Simulation summary

r2SCAN gives Pb on Ge's site at the perfect screw dislocation in Ge [Fd-3m] (Burgers vector 1/2⟨110⟩, line along ⟨110⟩, core structure: glide set, reconstructed with a double period, one defect per 16.1 Å of line) (remark: this method missed its lab check in Si; the clean core has a lower form, which was corrected for; the clean dislocation would itself be charged) a binding energy to the dislocation in charge state 0 (positive = attractive) of 0.34 eV. r2SCAN gives O on N's site at the threading edge (a-type) dislocation in gallium(III) nitride (GaN) [P63mc] (Burgers vector 1/3⟨11-20⟩, line along [0001], glide plane (1-100), core structure: 8 ring, one defect per 10.4 Å of line) (remark: this method missed its lab check in Si; the clean core has a lower form, which was corrected for) a binding energy to the dislocation in charge state +1 (positive = attractive) of 1.14 eV.